DFT results

Crystal	Method	Remark	Formation energy E$_f$ [eV]
fourfold vacancy beside Y in HfO2 at Δμ(O) = −4.1 eV	VASP (PBEsol, Makov-Payne)	Fermi level 2 eV below the conduction edge	2.20